DFT results

compound  symmetry  case  functional  remark  result
Sc₈C₄N  R3̄m  single platinum impurity atom  DFT (r2SCAN)  it replaces N; with a chemical potential of -4.0 eV for the replaced atom  heat of solution from its element -1.44 eV
Hg₀.₈₆₇Pd₀.₁₃₃Se  F4̄3m  random substitutional alloy  r2SCAN+rVV10  -  mixing energy 35.3 meV/atom; interaction parameter 0.611 eV per shared site; net spin moment 0.02 μB/atom; density 7.94 g/cm³; volume above Vegard's law -0.3 %
monoclinic hafnium dioxide  P2₁/c  Ca-for-Hf substitution (Ca_Hf)  DFT (r2SCAN)  the host may rearrange around Ca_Hf(0)  transition level above valence band (0/-2) 0.40 eV
HgZnSe₂ (mercury zinc selenide)  I4̄2d  Ni-for-Zn substitution (Ni_Zn)  r2SCAN+rVV10 with HSE06 band edges  -  unpaired electrons (charge +1) 3; unpaired electrons (charge 0) 2
GaAl₇N₈ (gallium aluminum nitride)  Cm  N-on-Al antisite (N_Al), Wyckoff site 4b, x = 0.25, y = 0.25, z = 0.5  r2SCAN with HSE06 band edges  further charges may be stable  transition level above valence band (-1/-3) 3.93 eV; transition level below conduction band (-1/-3) 1.30 eV
Ba₂LaAlTe₅ (barium lanthanum aluminum telluride)  Cmc2₁  (010)-oriented surface, top layer LaTe, then Te, from the bulk band edges  hybrid DFT (HSE06)  -  electron affinity 3.6 eV
Ruddlesden–Popper Ba₃Zr₂O₇  -  O-site vacancy (V_O), Wyckoff site 2b, x = 0, y = 0, z = 0.5  r2SCAN with HSE06 band edges  further charges may be stable  emission width at 300 K (hole capture at charge +1) 0.59 eV
intermetallic AgAuZn₂ (111)  Fm3̄m  top layer half a layer of Ag, then Zn  DFT (r2SCAN)  -  tensile surface stress averaged over directions 1.7 N/m
brookite titania  -  N-for-O substitution (N_O), 8c site at fractional coordinates (0.18, 0.51, 0.35), growth optimized for forming this defect  r2SCAN with HSE06 band edges  further charges may be stable  formation energy with Fermi level in mid gap 2.14 eV
RuSb (ruthenium antimonide)  Pnma  (100)-oriented surface, top layer half a layer of Sb, then Sb  DFT (r2SCAN)  -  work function 4.6 eV
MgAl₂TeSe₃ (001)  P1  top layer half a layer of Al, then Te, from the bulk band edges  r2SCAN+rVV10  -  electron affinity 3.6 eV
tetragonal Sr₂CaWO₆  -  Li-for-Ca substitution (Li_Ca), in the growth environment that most promotes this defect  r2SCAN with HSE06 band edges  further charges may be stable; The perfect crystal gains by a distortion that a defect or a carrier set off in another calculation, so it is probably unstable at 0 K, and these numbers are for the undistorted form  formation energy with Fermi level in mid gap -0.14 eV
IGZO  P2/m  Sn–N defect pair (Sn_Ga–N_O), alloy in an ordered configuration  hybrid DFT (HSE06)  the host may rearrange around N_O–Sn_Ga(+3); N_O(+5) may not be converged  binding energy (positive if they attract) (Fermi level at the valence band's top) -3.44 eV
CuIn₂PS₂  I4̄m2  Ni-for-Cu substitution (Ni_Cu), in the growth environment that most promotes this defect  r2SCAN with HSE06 band edges  -  formation energy with Fermi level at valence band top (charge +1) 0.14 eV; formation energy with Fermi level at valence band top (charge 0) 0.98 eV; formation energy with Fermi level at valence band top (charge -1) 2.66 eV
HgZn2Se3  Cc  interstitial H  r2SCAN+rVV10 with HSE06 band edges  -  transition level above valence band (+1/0) 1.43 eV; transition level below conduction band (+1/0) 0.01 eV
HgGeSe (001)  C2/m  top layer HgSe, then Ge  r2SCAN+rVV10  -  outer atoms move out from slab middle (Se) -0.08 Å; outer atoms move out from slab middle (Hg) 0.27 Å
Cs₂PuAs₂O₆  C2/m  -  r2SCAN+rVV10  -  nearest neighbours (As–O) 1.77 Å; nearest neighbours (Pu–O) 2.24 Å; nearest neighbours (Cs–O) 3.05 Å
BaLaCuO₂(BO₃)  P4bm  (100)-oriented surface, top layer half a layer of O, then O, from the bulk band edges  DFT (r2SCAN)  -  electron affinity 4.9 eV
GeTaS₃ (001)  Pnma  top layer S (out of TaS₂), then Ge, S, TaS (out of TaS₂) and TaS₂  r2SCAN+rVV10  -  surface energy 0.2 J/m²
intermetallic MgHf₂Pt₂  P4/mbm  -  DFT (r2SCAN)  -  states at Fermi level with spin-orbit coupling 0.58 per eV per atom; cohesive energy with spin-orbit coupling 5.77 eV/atom
Li2MgBr4  Cmmm  Li on Mg's site  r2SCAN with HSE06 band edges  further charges may be stable  emission width at 300 K (electron capture at charge 0) 0.67 eV
Ag₃SeF₂ (011)  Immm  top layer half a layer of Ag, then F  DFT (r2SCAN)  -  surface energy 0.4 J/m²
Mg₂SnSiAs₄  I4̄  P-for-Si substitution (P_Si)  hybrid DFT (HSE06)  -  transition level above valence band (+1/0) 1.57 eV; transition level below conduction band (+1/0) 0.33 eV; transition level above valence band (0/-1) 1.65 eV; transition level below conduction band (0/-1) 0.24 eV
CdC₄N₂H₄Cl₂  C2/m  Cl-site vacancy (V_Cl)  r2SCAN+rVV10 with HSE06 band edges  further charges may be stable  unpaired electrons (charge +1) 0.00; unpaired electrons (charge 0) 1
SmMg₂H₇ (samarium magnesium hydride)  P4₁2₁2  (101)-oriented surface, top layer 3 H, then H, from the bulk band edges  hybrid DFT (HSE06)  4f levels left out  electron affinity 2.6 eV
monoclinic calcium gallate  -  Mg-for-Ga substitution (Mg_Ga), at (0.24, 0.06, 0.37) on a 4e lattice site  r2SCAN with HSE06 band edges  -  zero phonon line (electron capture at charge 0) 3.76 eV; relaxation energy (electron capture at charge 0) 1.00 eV; mean phonon energy (electron capture at charge 0) 51 meV; lower bound on the Huang Rhys factor (electron capture at charge 0) 19.5; classical barrier to nonradiative capture (electron capture at charge 0) 1.91 eV; emission peak if radiative (electron capture at charge 0) 2.76 eV
famatinite Cu3SbS4  I-42m  Cu migration by the interstitial mechanism, path: the easiest that leads in all three directions  r2SCAN on a learned potential's paths  -  migration barrier in all three directions 0.24 eV
Zn₀.₈₇₅Cu₀.₁₂₅O  P6₃mc  random substitutional alloy  hybrid DFT (HSE06)  -  calculated band gap 2.4 eV
okayamalite (Ca₂SiB₂O₇)  -  B-site vacancy (V_B)  r2SCAN with HSE06 band edges  further charges may be stable  zero phonon line (hole capture at charge -3) 4.19 eV; relaxation energy (hole capture at charge -3) 1.21 eV; mean phonon energy (hole capture at charge -3) 68 meV; lower bound on the Huang Rhys factor (hole capture at charge -3) 17.8; classical barrier to nonradiative capture (hole capture at charge -3) 1.83 eV; emission peak if radiative (hole capture at charge -3) 2.97 eV
alpha-calcium borohydride (011)  Fddd  top layer H, then B, 3 H and Ca  DFT (r2SCAN)  -  outer atoms move out from slab middle (H) -0.66 Å
Ba₂BiAlS₅ (barium bismuth aluminum sulfide)  Cmc2₁  (130)-oriented surface, top layer S, then 2 S and S, from the bulk band edges  hybrid DFT (HSE06)  -  electron affinity 3.3 eV
La₂ZnPtO₆ (lanthanum zinc platinum oxide)  P2₁/c  Fe-for-Zn substitution (Fe_Zn)  r2SCAN with HSE06 band edges  further charges may be stable  unpaired electrons (charge +1) 5; unpaired electrons (charge 0) 4; unpaired electrons (charge -2) 2